Calculations on Fe2KSb2 [#139] with PBEsol yield a ρ of 5.884 g/cm³, an average nearest-neighbour interatomic distance of 2.739 Å, a lattice parameter a of 3.523 Å, a c-axis length of 17.93 Å and a mean bond length between the Sb site and its 4 nearest neighbours of 2.594 Å. With PBEsol, we obtain for BN6Sc5 [#156] a ρ of 3.422 g/cm³, an average nearest-neighbour interatomic distance of 1.959 Å, a lattice parameter a of 3.454 Å and a mean bond length between the Sc site and its 4 nearest neighbours of 2.073 Å. Calculations on HgS2Sn [#187] with rev-vdW-DF2 yield a ρ of 5.221 g/cm³, an average nearest-neighbour interatomic distance of 2.574 Å, a lattice parameter a of 4.126 Å, a c-axis length of 16.54 Å and a mean bond length between the Hg site and its 3 nearest neighbours of 2.447 Å. In the lab, F3Y (Pnma) shows a density of 5.07 g/cm³. With PBEsol, we obtain for F3Y [#221] a ρ of 2.983 g/cm³, an average nearest-neighbour interatomic distance of 2.165 Å, a lattice parameter a of 4.331 Å and a mean bond length between the Y site and its 6 nearest neighbours of 2.165 Å. With rev-vdW-DF2, we obtain for STe7W4 [#8] a ρ of 9.337 g/cm³, an average nearest-neighbour interatomic distance of 2.656 Å, a lattice parameter a of 28.71 Å, a cell length b of 3.487 Å, a c-axis length of 6.033 Å and a ∠(a, c) of the conventional cell of 102.0 deg. Calculations on Co2O4Ta [#74] with PBE yield a ρ of 7.512 g/cm³, an average nearest-neighbour interatomic distance of 1.995 Å, a lattice parameter a of 5.951 Å, a cell length b of 6.147 Å, a c-axis length of 8.769 Å and a mean bond length between the Ta site and its 6 nearest neighbours of 2.041 Å. Calculations on CP4Sr2Zr [#12] with PBE yield a ρ of 3.762 g/cm³, an average nearest-neighbour interatomic distance of 2.490 Å, a lattice parameter a of 12.49 Å, a cell length b of 3.774 Å, a c-axis length of 7.549 Å and a ∠(a, c) of the conventional cell of 93.41 deg. Calculations on O6Pb2TiZr [#99] with LDA yield a ρ of 8.195 g/cm³, an average nearest-neighbour interatomic distance of 2.027 Å, a lattice parameter a of 5.593 Å, a c-axis length of 4.206 Å and a shortest Pb nearest-neighbor distance of 2.506 Å.